First-principles data

formula	space group	case	method	result
AgCuO	Cmcm	-	GLLB-SC	hole mass (harmonic mean over directions) 1.034 m_e
MnNiP	P-62m	+0.8% biaxial strain in the (0001) plane	PBE	strain normal to the (0001) plane -0.855 %
InGaAlAs3	Cm	-	PBEsol	lowest optical phonon at the zone centre (negative if imaginary) 60.50 cm⁻¹
Ni3S4	Fd-3m	-	LAK	density of states within about 0.4 eV of the Fermi level 0.479 states/eV per atom
Y8O8STe3	P4/mmm	P = 8 GPa	PBE0@PBE	computed smallest direct gap 3.509 eV
Si2C3	I-4m2	-1.2% uniaxial deformation along [001]	LAK	volume 9.4 Å³/atom
Mg3Zn2O5	I4/mmm	-	LDA	computed band gap 2.51 eV
chromium orthoniobate	I-4m2	-	vdW-DF-C09	volume 11.8 Å³/atom
SnSiO4	F222	biaxial ε∥ = -2%, (001) plane	PBE	volume 17.6 Å³/atom
PbZnSeTe	P3m1	-	WC	lowest optical phonon at the zone centre (negative if imaginary) 19.31 cm⁻¹
BaSnPCl	R3m	-	PBEsol	volume 30.8 Å³/atom
MgAg2SiSe4	I-4	-	PBEsol	volume 24.5 Å³/atom